Calculated properties

rev-vdW-DF2 gives CHCF2 adsorbed on Rh(100) a shortest C–Rh bond length between adsorbate and surface of 2.03 Å, a r(C–H) within the adsorbate of 1.11 Å, a d_C–C of the adsorbed species of 1.48 Å and a largest C-F bond length inside the adsorbate of 1.43 Å.